francium lithium iodide (FrLi2I3) (P-4m2, #115) by r2SCAN+rVV10 → volume 37.6 Å³ per atom